DFT results

crystal, symmetry, system, theory, remark, result
tetragonal BaZn2Si2, I4/mmm, r2SCAN-relaxed structure, r2SCAN + Boltzmann transport with a constant mean free path, not checked against measurements, "transverse orbital magnetoresistance ratio averaged over three axes for field times mean free path of 100 T nm 3.6 %; transverse orbital magnetoresistance ratio averaged over three axes for field times mean free path of 1000 T nm 69 %; longitudinal orbital magnetoresistance Δρ/ρ at Bℓ = 100 T nm, averaged over three axes 2.2 %; longitudinal orbital magnetoresistance Δρ/ρ at Bℓ = 1000 T nm, averaged over three axes 25 %"
GeCl4 adsorbed at the bare (101) facet of anatase-phase TiO2, -, "adsorbed as the whole molecule, 0.86 per square nanometre", HSE06-D3//r2SCAN+rVV10, "not checked against measurements; at best metastable, as a reacted form is lower in r2SCAN+rVV10", "adsorption energy, defined as E(adsorbate/surface) − E(surface) − E(free adsorbate) -0.86 eV"
amorphous SiO2 film surface with an areal OH density of 4.1/nm², -, "reaction O-[C4H12NSi]* + AlMe2(OiPr) → O-AlMe(OiPr)* + [C4H12NSi]Me (AlMe2(OiPr) = isopropoxodimethylaluminium) at a full inhibitor layer of bis(dimethylamino)dimethylsilane (bound by SiMe2(NMe2)2 + H* → SiC4H12N* + C2H7N; 2.1 per nm²), 1.45 nm² supercell", ωB97M-V//r2SCAN+rVV10, not checked against measurements; one patch of a glass that a learned potential made; the slab has a lower form, "apparent barrier (transition state vs. separated reactants) 0.56 eV; E_TS − E_IS, with the adsorbed state as initial state (IS) 2.03 eV; E(adsorbed products) − E(separated reactants) -1.59 eV; net reaction energy with reactants and products at infinite separation -0.24 eV"
substitutional Cl on Si sites at the (131) twin boundary in C54 TiSi2, -, "solute coverage 2.74 nm⁻², axes a < b < c", r²SCAN, -, smallest distance between an chlorine atom and any titanium atom 2.44 Å; smallest distance between an chlorine atom and any silicon atom 2.52 Å; net atomic charge of the Cl solute from Bader analysis -0.80 e; solute-induced expansion normal to the boundary (relative to the clean boundary) 0.13 Å
Al(N(CH3)2) adsorbed on W(110), -, -, r2SCAN+rVV10//rev-vdW-DF2, the same calculation in rev-vdW-DF2 missed its lab check, "formation energy (reference phases: Al(s), CH4(g), NH3(g), H2(g)) 0.09 eV"
the gas-phase dissociative ionization e⁻ + TaCl2Br2 → TaCl2Br⁺ + Br + 2 e⁻, -, -, PBE0-D3(BJ)//ωB97X-D3(BJ), not checked against measurements, "E_th (thermochemical, 0 K) 11.21 eV"
(111)-oriented polar orthorhombic Hf0.5Zr0.5O2 (space group Pca2_1) between short-circuited (0001)-oriented ruthenium electrodes, -, "6 cation planes thick, ordered alloy, hcp Ru strained to fit the film, abrupt single-domain model, polarization counted from cubic fluorite, with 1/2 O removed and 1/2 F added for each outermost cation at its top interface, polarized away from the top interface, at the interface that the polarization points away from", r2SCAN+rVV10, not checked against measurements, interface distance d from the film's terminal cations to the electrode's first atomic layer 2.93 Å; Δz_buckling (first electrode layer) 0.17 Å; net Bader charge on the half of the electrode adjacent to the interface -0.35 e/nm²; mean QTAIM charge of the outermost F atoms in the film -0.80 e; mean QTAIM charge of the outermost O atoms in the film -1.26 e; maximum F–cation rumpling at the film's termination (positive for F outward) 0.97 Å
gaseous Ir(CO)2⁺, -, "singlet, cation of: dicarbonyliridium", ωB97X-D3(BJ), a ground state's spin is unsure; the ion may have a lower form, ZPE 0.470 eV; lowest harmonic vibrational frequency 115 1/cm; highest harmonic vibrational frequency 2284 1/cm
monoclinic HfO2, P2_1/c, "H-H pair (H(i)–H(i)), charge -1, spin 1/2, about Ci symmetry, nucleus: O with 4 Hf at 2.13 to 2.24 Å, 4.08 Å from the atom with the most spin, mean of 2 alike", PBEsol on HSE06 geometries, this charge is never the stable one, ¹⁷O isotropic hyperfine coupling constant -2.73 MHz; b(¹⁷O) in A∥ = a + 2b -0.78 MHz; e²qQ/h for ¹⁷O -0.60 MHz; local spin population from Voronoi analysis 0.008 electrons
B2 YCd, -, r2SCAN-relaxed structure, r²SCAN, -, ρλ at constant λ 12.9 ×10⁻¹⁶ Ω m²
"aqueous conversion of [As(C6H4O2)(OH)4]⁻ (octahedral, singlet, ligand bound by 2 phenolic O) to [AsO2(C6H4O2)]⁻ (tetrahedral, singlet, ligand bound by 2 phenolic O)", -, "balanced by liquid water; ligand, in any protonation state: catecholate", PBE0-D3(BJ)/SMD//B3LYP-D4 with no outer waters, not checked against measurements, standard-state Gibbs free energy change (25 °C) 8.9 kJ/mol
CF3CFCF⁻ + F dissociation channel of electron attachment to an isolated C3F6 molecule, -, parent molecule: hexafluoropropene, ωB97M-V//ωB97X-D3(BJ), not checked against measurements, "E_th (thermochemical, 0 K) 2.63 eV"